Computed values

DFT-PBEsol run on an SnS-type monolayer of SiGeSe2 (Si and Se above, Ge and Se below), in a form with no polar shift, on the polar form's lattice (remark: not checked against measurements; the gap closes, so it's sensitive to the k-mesh) finished: energy measured from that of the polar phase = 61.94 meV per 4-atom cell
r2SCAN+rVV10 run on monolayer PbGeTe2 in the SnS structure, Ge and Te on top, Pb and Te at the bottom, second-lowest form kept from a search in a 2×2 cell, on the polar form's lattice, space group Cmm2 (remark: not checked against measurements; only roughly relaxed, and may have returned to the polar or another known form) finished: energy measured from that of the polar phase = 12.00 meV per 4-atom cell, magnitude of the vacuum-level offset between its two sides = 0.67 V, vertical centre-to-centre distance between the highest and lowest atoms = 3.08 Å
DFT-r2SCAN run on an SnS-type monolayer of Ge2STe (Ge and S above, Ge and Te below), in a form with the polar displacement turned along the zigzag axis, on the polar form's lattice (remark: not checked against measurements; the gap closes away from the polar form, so it's sensitive to the k-mesh) finished: energy measured from that of the polar phase = 603.03 meV per 4-atom cell
DFT-PBEsol run on 1L-SiS in the SnS-type phase, polar distortion along zigzag, clamped to the polar-phase lattice constants (remark: not checked against measurements; the gap closes away from the polar form, so it's sensitive to the k-mesh; the gap closes, so it's sensitive to the k-mesh) finished: energy measured from that of the polar phase = 944.43 meV per 4-atom cell